Computed values

- Bi₂Cs₄CuK in R-3m, rhombohedral: r2SCANh (remark: doubtful: it includes the strain energy of another functional's geometry) energy of mixing from Cs5CuBi2 and K5CuBi2 in the R-3m structure 35.24 meV/atom
- CsK4CuBi2 in R-3m: BEEF-vdW energy of mixing from Cs5CuBi2 and K5CuBi2 in the R-3m structure -3.124 meV/atom